r²SCAN gives a Zn atom (bonded to 4 O; 3.51 Å from the defect) at an O vacancy holding two H (charge 0; as two H on metals; the missing O was bonded to 2 Ga and 1 Zn; nearest metals Ga at 1.9 Å, Zn at 2.1 Å, Ga at 2.5 Å, Ga at 3.1 Å and Zn at 3.4 Å) in InGaZnO$_4$ in the amorphous phase (remark: such values missed their lab check; a learned potential made the glass) a nuclear quadrupole coupling constant C_Q of ⁶⁷Zn of -18.7 MHz and an EFG asymmetry parameter η of 0.53.